Computed values

At the r2SCAN+rVV10 level, a surface Ir atom (bonded to H and 9 Ir; level with the adsorbate-free surface's top heavy atom) beside reacted HCHO (split into CHO (on Ir) and H (on Ir)) on bare (111)-oriented iridium surface (at a coverage of 0.98/nm²) (remark: other products may be lower) shows a bond length Ir-H of 1.59 Å, a shortest bond length Ir-Ir of 2.68 Å and a longest bond length Ir-Ir of 2.78 Å.